HSE06-D3(BJ)//r2SCAN+rVV10 predicts that the ligand transfer Cl* + CF3COOH → CF3COO* + HCl, which hands CF3COO to a top Hf atom (originally bonded to 4 O and 3 Cl) on surface-chlorinated monoclinic HfO2(-111) (Cl coverage: 9.2 atoms/nm²) (cell area 1.31 nm²) (remark: not checked against measurements; a far lower form of the product probably exists; includes the strain of a crowded layer; the product has a lower form) has an overall reaction energy, separated reactants to separated products of 0.30 eV and an energy change on desorption of the gaseous product of 0.32 eV.